DFT results

regular near-interface Si–Si bond in SiO$_{2}$/Si$_{0.5}$Ge$_{0.5}$(001) (Si$_{0.5}$Ge$_{0.5}$ pseudomorphic to Si), 1.6 Å into the Si0.5Ge0.5 from interface 1, at a site bonded to 1 Ge + 1 O + 2 Si by HSE06 hybrid DFT (remark: one site in one model; one charge is only metastable; this method missed its lab check) => E(+1/0) − E$_{V}$, with E$_{V}$ of Si$_{0.5}$Ge$_{0.5}$ -1.39 eV, trap depth below the Si$_{0.5}$Ge$_{0.5}$ conduction band edge, +1/0 transition 2.12 eV, E(+1/0) − E$_{V}$, with E$_{V}$ of amorphous SiO$_{2}$ 2.60 eV, (+1/0) charge transition level below the CBM of amorphous SiO$_{2}$ 4.87 eV
H interstitial near the interface between HfO$_{2}$/SiO$_{2}$ and Si$_{0.5}$Ge$_{0.5}$(001) strained to Si, 3.0 Å into the amorphous SiO2 from interface 2, the first interface of SiO2 with HfO2, bonded to 1 O at charge +1, bonded to 1 Si at charge -1 by HSE06 hybrid DFT (remark: one site in one model; one charge is only metastable; a lower state of another sort isn't counted; this method missed its lab check) => E(+1/-1) − E$_{V}$, with E$_{V}$ of Si$_{0.5}$Ge$_{0.5}$ -0.36 eV, trap depth below the Si$_{0.5}$Ge$_{0.5}$ conduction band edge, +1/-1 transition 1.09 eV, E(+1/-1) − E$_{V}$, with E$_{V}$ of amorphous SiO$_{2}$ 3.88 eV, (+1/-1) charge transition level below the CBM of amorphous SiO$_{2}$ 3.59 eV, E(+1/-1) − E$_{V}$, with E$_{V}$ of amorphous HfO$_{2}$ 3.35 eV, (+1/-1) charge transition level below the CBM of amorphous HfO$_{2}$ 2.20 eV